Crystal, Symmetry, Case, Functional, Remark, Result
Cd2Zn5S7, #8, "antimony incorporated on the cadmium sublattice (site 1 of 2), 1 in 4", r²SCAN50, -, calculated gap between the highest occupied and lowest unoccupied levels 3.763 eV; total spin moment per cell 1 Bohr magnetons; largest local spin magnetic moment μ_spin 0.545 Bohr magnetons
YSnF7, #4, "erbium incorporated on the yttrium sublattice, 1 in 4", hybrid DFT (HSE06), -, calculated gap between the highest occupied and lowest unoccupied levels 7.270 eV; total spin moment per cell 3 Bohr magnetons; largest local spin magnetic moment μ_spin 2.961 Bohr magnetons
Mg6ZrS8, #139, "phosphorus incorporated on the sulfur sublattice (6-fold site), 1 in 16", HLE16, -, calculated gap between the highest occupied and lowest unoccupied levels 0.000 eV
InAlTe3, #9, "germanium incorporated on the aluminum sublattice, 1 in 6", r²SCAN+D3(BJ)-ATM, -, calculated gap between the highest occupied and lowest unoccupied levels 0.000 eV
BaTb2PdO5, #127, -, B3LYP, -, calculated gap between the highest occupied and lowest unoccupied levels 4.116 eV; largest local spin magnetic moment μ_spin 5.869 Bohr magnetons
Rb2Ag4S3, #12, "selenium incorporated on the sulfur sublattice (site 2 of 3), 1 in 12", DFT-LDA, -, calculated gap between the highest occupied and lowest unoccupied levels 0.058 eV
Sc7AlN8, Pmmm, -, SOGGA, -, calculated gap between the highest occupied and lowest unoccupied levels 0.000 eV
K2BaCuN6O12, #69, "neutral missing potassium atom, 44-atom cell", hybrid DFT (HSE06), -, calculated gap between the highest occupied and lowest unoccupied levels 0.000 eV; total spin moment per cell 3 Bohr magnetons; largest local spin magnetic moment μ_spin 0.722 Bohr magnetons
ZrTi2Sn2S10, #156, "bromine incorporated on the sulfur sublattice (site 6 of 10), 1 in 30", HSE06+D3(BJ), -, calculated gap between the highest occupied and lowest unoccupied levels 0.000 eV
Hf4S3Se4Te, Pm, "neutral Li interstitial, 24-atom cell", DFT (PBEsol), -, calculated gap between the highest occupied and lowest unoccupied levels 0.000 eV
Li2VGeO5, #129, "lead incorporated on the germanium sublattice, 1 in 4", HSEsol, -, calculated gap between the highest occupied and lowest unoccupied levels 2.192 eV; total spin moment per cell 2 Bohr magnetons; largest local spin magnetic moment μ_spin 0.774 Bohr magnetons
CdHg2SeTe2, Cm, -, vdW-DF3-opt1, -, calculated gap between the highest occupied and lowest unoccupied levels 0.000 eV
In2AlBSb4, #25, "gallium incorporated on the indium sublattice, 1 in 8", OFR2, -, calculated gap between the highest occupied and lowest unoccupied levels 0.088 eV
Ba3In2O5Se, #123, "bismuth incorporated on the selenium sublattice, 1 in 4", B3PW91, "doubtful: the step to a band edge, which was taken from another method's bands, may not hold here", calculated gap between the highest occupied and lowest unoccupied levels 0.000 eV
InAl5N6, #156, "neutral missing indium atom, 48-atom cell", hybrid DFT (HSE06), -, calculated gap between the highest occupied and lowest unoccupied levels 0.000 eV
kesterite copper zinc tin selenide, #82, -, HSE12, -, calculated gap between the highest occupied and lowest unoccupied levels 1.127 eV